Simulation summary

| Crystal | Case | Functional | Remark | Result |
|---|---|---|---|---|
| amorphous In-Zn-O with In:Zn = 5:1 | O atom (bonded to 4 In; 2.82 Å from the defect) at interstitial H (charge -1; as H on metal; nearest metals In at 1.8 Å, In at 2.1 Å, In at 2.8 Å, In at 3.1 Å and In at 3.2 Å) | LAK on r2SCAN geometries | such values missed their lab check; a learned potential made the glass; usually not the lowest form at this charge | ¹⁷O quadrupolar coupling constant C_Q -2.41 MHz |
| amorphous Ga-Zn-O with Ga:Zn = 1:2 | O atom (bonded to 1 Ga and 3 Zn at 1.87 to 2.08 Å), defect-free, quenched sample 5 | DFT (r2SCAN) | such values missed their lab check; a learned potential made the glass | ¹⁷O quadrupolar coupling constant C_Q -3.63 MHz; asymmetry parameter η of the electric field gradient tensor 0.41 |
| amorphous phase of In-Ga-Zn-O with 1:4:1 cation stoichiometry | O atom (bonded to 3 Ga; 2.47 Å from the defect) at interstitial H (charge -1; as H on metal; nearest metals Ga at 1.7 Å, Zn at 1.9 Å, Ga at 2.5 Å, Ga at 2.6 Å and Ga at 3.2 Å) | HSE06 on r2SCAN geometries | such values missed their lab check; a learned potential made the glass; usually not the lowest form at this charge | ¹⁷O quadrupolar coupling constant C_Q -5.03 MHz |
| amorphous phase of In-Ga-Zn-O with 1:2:1 cation stoichiometry | O atom (bonded to 3 Ga; 2.76 Å from the defect) at interstitial H (charge -1; as a hydroxyl; nearest metals Ga at 2.4 Å, Ga at 2.4 Å, In at 2.8 Å, Ga at 2.9 Å and Ga at 3.0 Å) | DFT (r2SCAN) | such values missed their lab check; a learned potential made the glass; it may ionize in a larger cell; metals trap two of the electrons, and in HSE06 such forms are almost never as stable as charge +1; includes a lasting rearrangement of the glass; the sign means little, as η is near 1 | ¹⁷O quadrupolar coupling constant C_Q 5.45 MHz; asymmetry parameter η of the electric field gradient tensor 0.90 |
| amorphous Ga-Zn oxide (Ga:Zn = 1:1) | O atom (bonded to 2 Ga and 2 Zn; 3.55 Å from the defect) at interstitial H (charge -1; as a hydroxyl; nearest metals Zn at 2.6 Å, Ga at 2.6 Å, Zn at 2.7 Å, Zn at 2.8 Å and Ga at 2.9 Å) | HSE06 on r2SCAN geometries | such values missed their lab check; a learned potential made the glass; metals trap two of the electrons; the sign means little, as η is near 1 | ¹⁷O quadrupolar coupling constant C_Q -2.76 MHz |
| amorphous phase of In-Ga-Zn-O with 2:3:1 cation stoichiometry | O atom (bonded to 1 In and 2 Ga at 1.86 to 2.11 Å), defect-free, quenched sample 3 | HSE06 on r2SCAN geometries | such values missed their lab check; a learned potential made the glass | ¹⁷O quadrupolar coupling constant C_Q 6.13 MHz |
| amorphous phase of In-Ga-Zn-O with 1:1:2 cation stoichiometry | O atom (bonded to 1 In, 1 Ga and 2 Zn; 3.25 Å from the defect) at an O vacancy (charge 0; the missing O was bonded to 2 In and 2 Zn; nearest metals Zn at 1.6 Å, In at 1.9 Å, In at 2.4 Å, Zn at 2.6 Å and Ga at 3.3 Å) | HSE06 on r2SCAN geometries | such values missed their lab check; a learned potential made the glass | ¹⁷O quadrupolar coupling constant C_Q 2.16 MHz |
| amorphous In-Zn-O with In:Zn = 2:1 | O atom (bonded to 4 In; 3.28 Å from the defect) at an O vacancy (charge +2; the missing O was bonded to 2 In and 1 Zn; nearest metals Zn at 1.5 Å, In at 2.1 Å, Zn at 2.7 Å, In at 2.9 Å and Zn at 3.1 Å) | LAK on r2SCAN geometries | such values missed their lab check; a learned potential made the glass | ¹⁷O quadrupolar coupling constant C_Q -1.89 MHz |
| amorphous In-Ga-O with In:Ga = 1:2 | O atom (bonded to 3 Ga; 2.68 Å from the defect) at an O vacancy (charge 0; the missing O was bonded to 1 In and 2 Ga; nearest metals In at 1.6 Å, Ga at 1.7 Å, Ga at 2.4 Å, Ga at 3.2 Å and Ga at 3.7 Å) | DFT (r2SCAN) | such values missed their lab check; a learned potential made the glass | ¹⁷O quadrupolar coupling constant C_Q 4.44 MHz; asymmetry parameter η of the electric field gradient tensor 0.38 |
| amorphous In-Ga-Zn oxide (In:Ga:Zn = 10:1:1) | O atom (bonded to 3 In and 1 Ga; 3.91 Å from the defect) at an O vacancy (charge +2; the missing O was bonded to 2 In and 1 Ga; nearest metals Ga at 2.1 Å, In at 2.4 Å, In at 2.4 Å, Zn at 2.9 Å and In at 3.5 Å) | HSE06 on r2SCAN geometries | such values missed their lab check; a learned potential made the glass | ¹⁷O quadrupolar coupling constant C_Q -2.23 MHz |
| amorphous Ga-Zn-O with Ga:Zn = 5:1 | O atom (bonded to 3 Ga and 1 Zn; 3.96 Å from the defect) at an O vacancy holding one H (charge +1; as H on metal; the missing O was bonded to 3 Ga; nearest metals Ga at 1.9 Å, Ga at 2.0 Å, Ga at 2.3 Å, Ga at 3.4 Å and Ga at 3.4 Å) | DFT (r2SCAN) | such values missed their lab check; a learned potential made the glass | ¹⁷O quadrupolar coupling constant C_Q 4.18 MHz; asymmetry parameter η of the electric field gradient tensor 0.44 |
| amorphous phase of In-Ga-Zn-O with 1:3:6 cation stoichiometry | O atom (bonded to 2 Ga and 1 Zn; 2.90 Å from the defect) at an O vacancy holding two H (charge +2; as one H on metal and a hydroxyl; the missing O was bonded to 2 Ga and 1 Zn; nearest metals Ga at 1.8 Å, Ga at 1.9 Å, Zn at 2.6 Å, Zn at 3.2 Å and Ga at 3.4 Å) | HSE06 on r2SCAN geometries | such values missed their lab check; a learned potential made the glass | ¹⁷O quadrupolar coupling constant C_Q 5.18 MHz |
| Ga2O3 in the amorphous phase | O atom (bonded to 3 Ga; 3.61 Å from the defect) at an O vacancy holding one H (charge +1; as H on metal; the missing O was bonded to 3 Ga; nearest metals Ga at 1.9 Å, Ga at 2.2 Å, Ga at 2.6 Å, Ga at 2.7 Å and Ga at 2.9 Å) | LAK on r2SCAN geometries | such values missed their lab check; a learned potential made the glass | ¹⁷O quadrupolar coupling constant C_Q 4.36 MHz |
| amorphous In-Ga-O with In:Ga = 1:5 | O atom (bonded to 3 Ga; 2.84 Å from the defect) at an O vacancy holding one H (charge +1; as H on metal; the missing O was bonded to 1 In and 2 Ga; nearest metals Ga at 1.9 Å, Ga at 2.1 Å, In at 2.2 Å, Ga at 3.6 Å and Ga at 3.6 Å) | HSE06 on r2SCAN geometries | such values missed their lab check; a learned potential made the glass | ¹⁷O quadrupolar coupling constant C_Q 6.82 MHz |
| amorphous In-Ga-Zn oxide (In:Ga:Zn = 2:1:3) | O atom (bonded to 2 In, 1 Ga and 1 Zn at 1.88 to 2.23 Å), defect-free, quenched sample 5 | DFT (r2SCAN) | such values missed their lab check; a learned potential made the glass | ¹⁷O quadrupolar coupling constant C_Q -1.81 MHz; asymmetry parameter η of the electric field gradient tensor 0.39 |
| amorphous phase of In-Ga-Zn-O with 2:1:1 cation stoichiometry | O atom (bonded to 3 In and 1 Zn; 2.69 Å from the defect) at interstitial H (charge -1; as a hydroxyl; nearest metals Zn at 2.6 Å, Ga at 2.7 Å, In at 2.7 Å, In at 2.7 Å and Zn at 3.1 Å) | HSE06 on r2SCAN geometries | such values missed their lab check; a learned potential made the glass; it may ionize in a larger cell; metals trap two of the electrons, and in HSE06 such forms are almost never as stable as charge +1 | ¹⁷O quadrupolar coupling constant C_Q 2.19 MHz |
| amorphous In-Ga-Zn oxide (In:Ga:Zn = 2:1:2) | O atom (bonded to 2 In, 1 Ga and 1 Zn; 3.84 Å from the defect) at an O vacancy holding one H (charge -1; as H on metal; the missing O was bonded to 1 In, 1 Ga and 1 Zn; nearest metals Ga at 1.8 Å, Zn at 1.9 Å, Zn at 2.5 Å, In at 2.7 Å and Ga at 3.6 Å) | HSE06 on r2SCAN geometries | such values missed their lab check; a learned potential made the glass; it may ionize in a larger cell; metals trap two of the electrons, and in HSE06 such forms are almost never as stable as charge +1 | ¹⁷O quadrupolar coupling constant C_Q -3.15 MHz |
| amorphous phase of In-Ga-Zn-O with 5:1:6 cation stoichiometry | O atom (neighbours Ga at 1.89 Å (which has 4 O), Zn at 2.01 Å (4 O), Zn at 2.15 Å (3 O), In at 2.21 Å (6 O); 2.66 Å from the defect) at interstitial H (charge -1; as H on metal; nearest metals Zn at 1.6 Å, Zn at 1.7 Å, In at 3.1 Å, In at 3.4 Å and Zn at 3.4 Å) | LAK on r2SCAN geometries | such values missed their lab check; a learned potential made the glass; usually not the lowest form at this charge; includes a lasting rearrangement of the glass; the sign means little, as η is near 1 | ¹⁷O quadrupolar coupling constant C_Q -2.72 MHz; asymmetry parameter η of the electric field gradient tensor 1 |
| amorphous In-Ga-O with In:Ga = 2:1 | O atom (bonded to 3 In and 1 Ga at 1.90 to 2.42 Å), defect-free, quenched sample 5 | HSE06 on r2SCAN geometries | such values missed their lab check; a learned potential made the glass | ¹⁷O quadrupolar coupling constant C_Q -3.60 MHz |
| amorphous Ga-Zn-O with Ga:Zn = 1:5 | O atom (bonded to 1 Ga and 2 Zn; 3.41 Å from the defect) at interstitial H (charge +1; as a hydroxyl; nearest metals Zn at 2.5 Å, Zn at 2.5 Å, Zn at 2.6 Å, Zn at 2.8 Å and Zn at 2.9 Å) | DFT (r2SCAN) | such values missed their lab check; a learned potential made the glass; includes a lasting rearrangement of the glass | ¹⁷O quadrupolar coupling constant C_Q 4.00 MHz; asymmetry parameter η of the electric field gradient tensor 0.48 |
| amorphous In-Zn oxide (In:Zn = 1:3) | O atom (bonded to 2 In and 2 Zn; 2.66 Å from the defect) at an O vacancy with one H 3.4 Å away (charge -1; as H on metal; the missing O was bonded to 4 Zn; the metals nearest to the vacant site are In at 1.8 Å, Zn at 1.9 Å, Zn at 1.9 Å, Zn at 2.7 Å and Zn at 3.1 Å) | LAK on r2SCAN geometries | such values missed their lab check; a learned potential made the glass; it may ionize in a larger cell; metals trap two of the electrons, and in HSE06 such forms are almost never as stable as charge +1; the sign means little, as η is near 1 | ¹⁷O quadrupolar coupling constant C_Q 2.12 MHz |
| amorphous In-Ga oxide (In:Ga = 3:1) | O atom (bonded to 2 In and 1 Ga at 1.88 to 2.14 Å), defect-free, quenched sample 6 | DFT (r2SCAN) | such values missed their lab check; a learned potential made the glass | ¹⁷O quadrupolar coupling constant C_Q 4.62 MHz; asymmetry parameter η of the electric field gradient tensor 0.78 |
| amorphous phase of In-Ga-Zn-O with 3:2:1 cation stoichiometry | O atom (bonded to 2 Ga and 1 Zn; 3.84 Å from the defect) at interstitial H (charge -1; as a hydroxyl; nearest metals Zn at 2.4 Å, Zn at 2.6 Å, Ga at 2.7 Å, In at 2.7 Å and In at 3.0 Å) | DFT (r2SCAN) | such values missed their lab check; a learned potential made the glass; metals trap two of the electrons, and in HSE06 such forms are almost never as stable as charge +1; includes a lasting rearrangement of the glass | ¹⁷O quadrupolar coupling constant C_Q 6.20 MHz; asymmetry parameter η of the electric field gradient tensor 0.46 |
| amorphous In-Ga-O with In:Ga = 1:1 | O atom (bonded to 1 In and 2 Ga at 1.88 to 2.15 Å), defect-free, quenched sample 6 | HSE06 on r2SCAN geometries | such values missed their lab check; a learned potential made the glass | ¹⁷O quadrupolar coupling constant C_Q 5.84 MHz |
| a-InGaZnO4 at a low density of 5.24 g/cm³ | O atom (neighbours Zn at 1.92 Å (which has 4 O), In at 2.07 Å (4 O), In at 2.12 Å (4 O); 1.87 Å from the defect) at an O vacancy (charge +2; the missing O was bonded to 1 In, 1 Ga and 1 Zn; nearest metals Zn at 1.8 Å, In at 2.3 Å, Ga at 2.5 Å, Ga at 3.5 Å and In at 4.0 Å) | DFT (r2SCAN) | such values missed their lab check; a learned potential made the glass; includes a lasting rearrangement of the glass | ¹⁷O quadrupolar coupling constant C_Q 6.32 MHz; asymmetry parameter η of the electric field gradient tensor 0.10 |
| amorphous In-Zn-O with In:Zn = 1:1 | O atom (bonded to 3 In and 1 Zn; 2.92 Å from the defect) at an O vacancy holding two H (charge 0; as two H on metals; the missing O was bonded to 2 In and 2 Zn; nearest metals Zn at 2.0 Å, In at 2.1 Å, Zn at 2.5 Å, In at 2.7 Å and In at 3.4 Å) | LAK on r2SCAN geometries | such values missed their lab check; a learned potential made the glass; the structure isn't a minimum in HSE06 | ¹⁷O quadrupolar coupling constant C_Q -2.33 MHz |
| amorphous phase of In-Ga-Zn-O with 3:1:2 cation stoichiometry | O atom (bonded to 1 Ga and 2 Zn; 3.00 Å from the defect) at an O vacancy with one H 4.0 Å away (charge -1; as H on metal; the missing O was bonded to 2 In and 2 Zn; the metals nearest to the vacant site are In at 1.3 Å, In at 1.7 Å, In at 2.8 Å, Zn at 3.8 Å and Ga at 3.8 Å) | LAK on r2SCAN geometries | such values missed their lab check; a learned potential made the glass; metals trap two of the electrons, and in HSE06 such forms are almost never as stable as charge +1; the sign means little, as η is near 1 | ¹⁷O quadrupolar coupling constant C_Q 4.37 MHz |
| amorphous phase of In-Ga-Zn-O with 5:1:3 cation stoichiometry | O atom (bonded to 1 In, 1 Ga and 1 Zn at 1.85 to 2.07 Å), defect-free, quenched sample 6 | DFT (r2SCAN) | such values missed their lab check; a learned potential made the glass | ¹⁷O quadrupolar coupling constant C_Q 4.07 MHz; asymmetry parameter η of the electric field gradient tensor 0.87 |
| amorphous Ga-Zn-O with Ga:Zn = 2:1 | O atom (bonded to 3 Ga at 1.84 to 1.89 Å) (the higher in coupling of 2 such), defect-free, quenched sample 3 | HSE06 on r2SCAN geometries | such values missed their lab check; a learned potential made the glass | ¹⁷O quadrupolar coupling constant C_Q 6.09 MHz |
| amorphous phase of In-Ga-Zn-O with 3:1:1 cation stoichiometry | O atom (bonded to 3 In; 3.65 Å from the defect) at an O vacancy (charge +2; the missing O was bonded to 2 In, 1 Ga and 1 Zn; nearest metals Zn at 2.3 Å, In at 2.5 Å, In at 2.7 Å, Ga at 2.9 Å and In at 3.1 Å) | DFT (r2SCAN) | such values missed their lab check; a learned potential made the glass | ¹⁷O quadrupolar coupling constant C_Q 4.61 MHz; asymmetry parameter η of the electric field gradient tensor 0.69 |
| amorphous phase of In-Ga-Zn-O with 1:1:4 cation stoichiometry | O atom (bonded to 2 In, 1 Ga and 1 Zn; 2.85 Å from the defect) at an O vacancy holding two H (charge 0; as two H on metals; the missing O was bonded to 2 In and 2 Zn; nearest metals In at 2.0 Å, Zn at 2.1 Å, Zn at 2.2 Å, In at 2.9 Å and Ga at 3.1 Å) | LAK on r2SCAN geometries | such values missed their lab check; a learned potential made the glass | ¹⁷O quadrupolar coupling constant C_Q -1.61 MHz |
| amorphous In-Zn-O with In:Zn = 1:5 | O atom (bonded to 4 Zn; 3.00 Å from the defect) at an O vacancy holding two H (charge +2; as one H on metal and a hydroxyl; the missing O was bonded to 4 Zn; nearest metals Zn at 1.9 Å, Zn at 2.0 Å, Zn at 2.2 Å, Zn at 2.4 Å and Zn at 2.7 Å) | DFT (r2SCAN) | such values missed their lab check; a learned potential made the glass | ¹⁷O quadrupolar coupling constant C_Q -3.50 MHz; asymmetry parameter η of the electric field gradient tensor 0.67 |